First-principles data

trigonal HfZr2TaN4 in P3m1 was studied in rev-vdW-DF2, where its near-Fermi-level density of states (DOS, window half-width ≈ 0.4 eV) equals 0.337 states/eV per atom.
the monoclinic In5As2Sb3(010) surface in Cm (film thickness 9.0 Å) was studied in HSE12 (remark: doubtful: it includes the strain energy of another functional's geometry), where its surface formation energy equals 0.45 J m-2.
The (001) surface of K2Na2ThO4 in C2/m (7.1 Å film) was studied in HSE06, where its mean distance to the closest neighbouring atom equals 2.362 Å, its slab thickness between the outermost nuclei equals 5.388 Å and its minimum interatomic distance equals 2.208 Å.
Within r2SCAN+D3(BJ)+SOC, a neutral native antimony interstitial (Sb(i)) in hexagonal Sc10Sb3As3 in P-62m (supercell size: 32 atoms) is found to have a near-Fermi-level density of states (DOS, window half-width ≈ 0.4 eV) of 0.732 states/eV per atom.
Within HSE06, a substitutional ruthenium impurity at the iron site (Ru(Fe)) in tetragonal FeAl3 in P42/mnm (1/8 substitution) is found to have a substitutional energy of -2.25 eV.
Within r2SCAN+D3(BJ), a neutral selenium antisite on the tungsten site (Se(W)) in orthorhombic WVS3Se in Imm2 (24-atom simulation cell, with respect to the elemental phases) is found to have a formation energy of 6.32 eV.
Within r²SCAN, orthorhombic LiAg3Bi4Zr2O8Se4 in C222 is found to have an atomic volume of 16.4 Å3/atom.
A two-dimensional (2D) nanosheet of tetragonal ZrOTe in P4/nmm (2 monolayers) was studied in rVV10, where its computed energy band gap equals 0.65 eV.
Within r2SCAN+SOC, the (010) surface of Y2PtSi in Amm2 (5.9 Å film) is found to have a surface formation energy of 1.49 J m-2.
Within SCAN+rVV10, the hexagonal TiTaAl(10-10) surface in P63/mmc (film thickness 15.8 Å) is found to have a near-Fermi-level density of states (DOS, window half-width ≈ 0.2 eV) of 0.621 states/eV per atom.
the monoclinic CoCuAl(100) surface in P21/m (film thickness 15.4 Å) was studied in PBEsol+SOC (remark: doubtful: it includes the strain energy of another functional's geometry), where its surface formation energy equals 1.94 J m-2.
orthorhombic Ta2W3 in Fmmm was studied in r2SCAN+SOC, where its computed energy band gap equals 0.00 eV.